We ran r2SCAN, from the Fermi surface on Ta2Cr2C3 (space group C2/m) and found that its direction-averaged plasma frequency is 2.42 eV. When ThAlSi2 (space group P-3m1) is calculated with r2SCAN, from the Fermi surface, the direction-averaged plasma frequency is 4.04 eV.